Calculated properties

CoC2O4·2H2O (C2/c), (001) face, 2 O termination above CH2, pattern: 1 of 2 that end so by r2SCAN+U+rVV10 => magnetization integrated within the sphere around each topmost Co atom 2.60 μ_B